Cd2STe4Zn3 (space group #160)
functional: DFT-LDA
remark: doubtful: the gap is so narrow that the bands may be crossed or inverted
calculated band gap: 0.03 eV

AlB2BaGaO7 (space group #146)
functional: AM05
calculated band gap: 4.55 eV

CuPt5 (space group #12), (100) face, 11.6 Å thin film
functional: optB88-vdW
calculated band gap: 0.00 eV

Pb4SSe4Sn (space group #87), (100) face, 14.3 Å thin film
functional: r2SCAN meta-GGA
calculated band gap: 0.59 eV

Y2ZrZn3 (space group P-3m1), (10-10) surface, 8.4 Å film
functional: GGA-PBEsol
calculated band gap: 0.00 eV

Yb2AgAuIn4 (space group Amm2)
functional: HSE06 hybrid DFT
calculated band gap: 0.00 eV

Pb2OF2 (space group P42/nmc), (100) surface, 16.3 Å film
functional: r2SCAN+rVV10
calculated band gap: 3.47 eV

BiS2Sb3Se2Te2 (space group #8)
functional: r2SCAN+D3(BJ)
remark: doubtful: the gap is so narrow that the bands may be crossed or inverted
calculated band gap: 0.07 eV

AlGa2InS6 (space group #15)
functional: r2SCAN meta-GGA
calculated band gap: 1.75 eV

C4HfNb2Ta (space group #160), (11-20) face, 6.3 Å thin film
functional: HSE06 hybrid DFT
calculated band gap: 0.00 eV

Sn2SeTe (space group Pmc21)
functional: revPBE0
calculated band gap: 1.60 eV

CdIn4Sb4Se (space group #8)
functional: HSE06 hybrid DFT
calculated band gap: 0.30 eV

Cd2HgO3 (space group Imm2)
functional: HSE06 hybrid DFT
calculated band gap: 0.33 eV

Sc3Te4 (space group #12)
functional: vdW-DF2
calculated band gap: 0.00 eV

ClO3Tl (space group #160), (11-20) face, 6.0 Å thin film
functional: GGA-PBEsol
calculated band gap: 4.43 eV

AlCu2LaMg (space group #119), (100) face, 4.1 Å thin film
functional: HSE06 hybrid DFT
calculated band gap: 0.00 eV

Br3Cs4I9Pb4 (space group #6)
functional: HSE06 hybrid DFT
calculated band gap: 3.25 eV

Al3LaO6 (space group #15)
functional: MS1
calculated band gap: 4.68 eV

BaCuGa3 (space group I4mm)
functional: r2SCAN-L
calculated band gap: 0.00 eV

ordered Ba0.75Ca0.25O (space group #221)
functional: rSCAN
calculated band gap: 2.42 eV

MoS4Ta (space group #51)
functional: vdW-DF3-opt2
calculated band gap: 0.00 eV

Al2BaZn (space group #166), (11-20) face, 8.6 Å thin film
functional: HSE06 hybrid DFT
calculated band gap: 0.00 eV

Ca5GaZn4 (space group #123)
functional: HSE06 hybrid DFT
calculated band gap: 0.00 eV

ordered MgS0.5Se0.5 (space group #122), (110) face, 12.3 Å thin film
functional: HSE06 hybrid DFT
calculated band gap: 3.91 eV

epsilon-Fe2N-type tungsten semicarbide, (11-20) face, 10.4 Å thin film
functional: BEEF-vdW
calculated band gap: 0.00 eV
expt.: bulk W2C (orthorhombic, Pbcn): band gap 0 eV (metallic, no gap)

Pd8Au (space group I4/mmm), (100) surface, 16.5 Å film
functional: HSE06 hybrid DFT
calculated band gap: 0.00 eV

ordered Sr0.5Ca0.5Ga (space group #38), (110) face, 9.1 Å thin film
functional: HSE06 hybrid DFT
calculated band gap: 0.00 eV

La3Zn2 (space group #139), (101) face, 3.7 Å thin film
functional: r2SCAN meta-GGA
calculated band gap: 0.00 eV

Ga2Ti2Y (space group #139), (100) face, 6.0 Å thin film
functional: HISS
calculated band gap: 0.00 eV

Cd2MgS5Zn2 (space group #44)
functional: HSE06 hybrid DFT
calculated band gap: 2.75 eV

CaGe3Mg4 (space group #123)
functional: HSE06 hybrid DFT
calculated band gap: 0.00 eV

Mg4NSb2 (space group #139)
functional: HSE06 hybrid DFT
calculated band gap: 0.00 eV